Computed values

amorphous TiO2 surface with an OH density of 4.1 nm⁻², reaction [C2H5O]* + Hf(NMe2)4 → NMe2* + [C2H5O]Hf(NMe2)3 (Hf(NMe2)4 = tetrakis(dimethylamido)hafnium) at a full inhibitor layer of ethanol (bound by EtOH + OH* → C2H5O* + H2O; 4.1 per nm²), less one molecule per cell,, 1.46 nm² cell by rev-vdW-DF2//r²SCAN+rVV10 (remark: not checked against measurements; one patch of a glass that a learned potential made) -> overall energy change of reaction from isolated reactants to isolated products 0.00 eV